Simulation summary

Formula & System & Method & Remark & Result \\
\hline
gas-phase silylation Ir(acac)(CO)2 + SiH4 → Ir(SiH3)(CO)2 + Hacac & Hacac: acetylacetone (enol), acac: acetylacetonate & ωB97M-V//ωB97X-D3(BJ) & not checked against measurements & enthalpy change at 298 K from the separated reactants to the singlet activated complex of step 1 of 2 57.3 kJ mol⁻¹ \\
gas-phase ligand exchange Cu(iPr-amd) + SiH3N(CH3)2 → Cu(N(CH3)2) + SiH3N(C(CH3)(NCH(CH3)2))(CH(CH3)2) & iPr-amd: N,N'-diisopropylacetamidinate & PW6B95-D3(BJ)//ωB97X-D3(BJ) & not checked against measurements & enthalpy change at 298 K from the separated reactants to the singlet activated complex of step 1 of 2 -67.6 kJ mol⁻¹ \\
gas-phase silyl group transfer between Rh(CH$_{2}$CHCH$_{2}$)(CO)$_{2}$ and SiH$_{4}$ producing Rh(SiH$_{3}$)(CO)$_{2}$ and CH$_{3}$CHCH$_{2}$ & - & PBE0-D3(BJ)//ωB97X-D3(BJ) & not checked against measurements & enthalpy change at 298 K from the separated reactants to the singlet activated complex of step 1 of 2 19.2 kJ mol⁻¹ \\
the gas-phase oxidative addition Ru(dmbd)(CO)2 + CH4 → RuH(dmbd)(CH3)(CO)2 & dmbd: 2,3-dimethylbutadiene & r2SCAN-D4//ωB97X-D3(BJ) & the same calculation in ωB97M-V missed its lab check on activation energies & enthalpy change at 298 K from the separated reactants to the singlet activated complex of step 2 of 2 55.7 kJ mol⁻¹ \\
addition WOCl$_{4}$(g) + BCl$_{3}$(g) → W(BCl$_{2}$O)Cl$_{5}$(g) & - & PBE0-D3(BJ)//ωB97X-D3(BJ) & not checked against measurements & enthalpy change at 298 K from the separated reactants to the singlet activated complex of step 2 of 2 -1.0 kJ mol⁻¹ \\
gas-phase reaction HfI4 + HOSiH2OSiH2OH → Hf(OSiH2OSiH2OH)I3 + HI & path: proton relay through the neighboring OH; second reactant: a molecular model of a pair of neighbouring silanols; surface modeled: silica & r2SCAN-D4//ωB97X-D3(BJ) & not checked against measurements; the direct proton transfer may be lower & enthalpy change at 298 K from the separated reactants to the singlet activated complex of step 2 of 2 -60.7 kJ mol⁻¹ \\
vapor-phase ligand metathesis of WOCl$_{4}$ with AlH(CH$_{3}$)$_{2}$ giving WH(O)Cl$_{3}$ and Al(CH$_{3}$)$_{2}$Cl & - & PBE0-D3(BJ)//ωB97X-D3(BJ) & not checked against measurements; one step's saddle wasn't found in DFT & enthalpy change at 298 K from the separated reactants to the singlet activated complex of step 2 of 2 -97.7 kJ mol⁻¹ \\
the gas-phase oxidative addition Rh(acac) + Si2H6 → Rh(SiH3)2(acac) & acac: acetylacetonate & ωB97M-V//ωB97X-D3(BJ) & this method missed its lab check on activation energies; a ground state's spin is unsure; one step's saddle wasn't found in DFT & enthalpy change at 298 K from the separated reactants to the singlet activated complex of step 2 of 2 -216.6 kJ mol⁻¹ \\
gas-phase ligand exchange Ni(CH2CHCH2)Cp + Al(CH3)3 → Ni(CH3)Cp + Al(CH2CHCH2)(CH3)2 & - & PW6B95-D3(BJ)//ωB97X-D3(BJ) & not checked against measurements; spin-contaminated & enthalpy change at 298 K from the separated reactants to the singlet activated complex of step 1 of 2 29.7 kJ mol⁻¹ \\
gas-phase addition Ta((CH3)3CN)(N(CH3)2)3 + BH3 → TaH(BH2NC(CH3)3)(N(CH3)2)3 & - & ωB97M-V//ωB97X-D3(BJ) & not checked against measurements; part of the path wasn't followed, so the barrier may be higher & enthalpy change at 298 K from the separated reactants to the singlet activated complex of step 2 of 2 -100.6 kJ mol⁻¹ \\
vapor-phase ligand metathesis of SiF$_{4}$ with AlH(CH$_{3}$)$_{2}$ giving SiHF$_{3}$ and Al(CH$_{3}$)$_{2}$F & - & CCSD(T)//ωB97X-D3(BJ) & not checked against measurements & enthalpy change at 298 K from the separated reactants to the singlet activated complex of step 1 of 2 -12.5 kJ mol⁻¹ \\
gas-phase ligand exchange Cu(Me-amd) + BH3 → CuH + BH2N(C(CH3)(NCH3))(CH3) & Me-amd: N,N'-dimethylacetamidinate & ωB97M-V//ωB97X-D3(BJ) & not checked against measurements & enthalpy change at 298 K from the separated reactants to the singlet activated complex of step 2 of 2 -221.9 kJ mol⁻¹ \\
the gas-phase oxygen transfer Co(CO)3 + N2O → CoO(CO)3 + N2 & - & PBE0-D3(BJ)//ωB97X-D3(BJ) & the same calculation in ωB97M-V missed its lab check on activation energies; spin-contaminated & transition-state enthalpy at 298 K (relative to the separated reactants, doublet path, step 2 of 2) 92.6 kJ/mol \\
gas-phase reaction Rh(CH$_{2}$CHCH$_{2}$)(CO)$_{2}$ + HI → RhI(CO)$_{2}$ + CH$_{3}$CHCH$_{2}$ & - & CCSD(T)//ωB97X-D3(BJ) & the same calculation in ωB97M-V missed its lab check on activation energies; its basis overbinds saddles with such heavy atoms, so the barrier is probably too low & enthalpy change at 298 K from the separated reactants to the singlet activated complex of step 1 of 2 2.6 kJ mol⁻¹ \\
gas-phase reaction Si(OCH3)3(CH2CH2CH3) + Si(NH2)4 → Si(NH2)(OCH3)2(CH2CH2CH3) + Si(NH2)3(OCH3) & second reactant: a molecular model of an amino group; surface modeled: silicon nitride & r2SCAN-D4//ωB97X-D3(BJ) & not checked against measurements; a lower saddle may exist & enthalpy change at 298 K from the separated reactants to the singlet activated complex of step 1 of 2 67.5 kJ mol⁻¹ \\
gas-phase oxygen transfer Ru(PhEt) + N2O → RuO(PhEt) + N2 & PhEt: ethylbenzene & PBE0-D3(BJ)//ωB97X-D3(BJ) (ωB97X-V for some structures) & the same calculation in ωB97M-V missed its lab check on activation energies; a lower saddle may exist & relative enthalpy of the triplet transition state for step 2 of 2 at 298 K (separated reactants = 0) -65.3 kJ mol⁻¹ \\